First-principles data

At the PBE+D3(BJ) level, HfPtSe₄ (space group #10) (under uniaxial strain of +0.5% in the [001] direction) shows an a of 5.870 angstrom, a b-axis length of 3.740 angstrom, a lattice parameter c of 6.141 angstrom, a mass density of 8.498 g/cm³, an average nearest-neighbor distance of 2.576 angstrom and a shortest center-to-vertex distance in the Pt coordination polyhedron of 2.545 angstrom.